Simulation summary

free-standing (110) slab of monoclinic (P21/c) Hf0.5Zr0.5O2 with 8 cation layers, layer-by-layer Hf/Zr alternation, 1 O per surface exchanged for F (2 F per O) in a 38 Å² cell / r²SCAN+rVV10 (remark: not checked against measurements) / change from the bulk in the spacing between cation layers 7 and 8 (counted from the face with the higher vacuum level) -6.6 %